First-principles data

orthorhombic VWNb2O8 [Cmm2, No. 35], neutral Nb vacancy (site 2 of 2), 24-atom supercell, referenced to the pure elements by DFT-PBEsol (remark: not the ground state) => E_form 3.73 eV
Sr3ZrTi2O9 [P-3m1], neutral Sr vacancy (site 2 of 2), 30-atom cell, from the pure elements by DFT-PBE => E_form 8.46 eV
Ag4SSe [Amm2], neutral Cu interstitial, 24-atom cell, from the pure elements by rSCAN (remark: doubtful: it includes the strain energy of another functional's geometry) => E_form 0.91 eV
tetragonal Al4CuPt [P4/mmm, No. 123], neutral Pt-on-Cu antisite, 24-atom supercell, referenced to the pure elements by DFT-PBEsol => E_form -2.11 eV
monoclinic Al3Sc2YN6 [Cm, No. 8], neutral N vacancy (site 1 of 6), 24-atom supercell, referenced to the pure elements by PET-OMat-S+D3(BJ) (machine-learned potential) => E_form 4.17 eV
WMoSe2Te2 [P3m1], neutral Te vacancy (next to 3 Mo), 24-atom cell, from the pure elements by SevenNet-l3i5 (machine-learned potential) (remark: doubtful: it includes the strain energy of another functional's geometry) => E_form 1.67 eV
monoclinic AlGa2NAs2 [Pm, No. 6], neutral Al self-interstitial, 24-atom supercell, referenced to the pure elements by DFT (r2SCAN) => E_form 1.98 eV
rhombohedral ZrHfCN [R3m, No. 160], neutral N vacancy, 28-atom supercell, referenced to the pure elements by DFT (r2SCAN) (remark: doubtful: it includes the strain energy of another functional's geometry) => E_form 3.57 eV